Simulation summary

Calculations on a neutral native sulfur interstitial in monoclinic ordered Hf0.5Zr0.5S2 (#10) (calculated in a cell of 24 atoms) with PBE0@PBE yield a calculated widest gap in the density of states around EF of 2.680 eV and a calculated energy gap between occupied and unoccupied states of 2.680 eV. With HSE, we obtain for a neutral N vacancy (next to 3 Sc and 3 Y) in YScAlN3 (P3m1) (24-atom cell) (remark: doubtful) a calculated widest gap in the density of states around EF of 0.589 eV, a total magnetic moment per cell of 0.011 μB and a maximum local spin moment of 0.005 μB.